First-principles data

When a defect pair of Au on a lattice site and the H interstitial (Au_{Si}–H_{i}) in diamond cubic silicon (Fd-3m) (charge +1, spin 1/2, about C1 symmetry, nucleus: Si with 4 Si at 2.35 to 2.36 Å, 3.8 Å from the atom with the most spin) is calculated with DD-PBE0 on HSE06 geometries, the atomic spin population (Voronoi partitioning) is 0.032 electrons.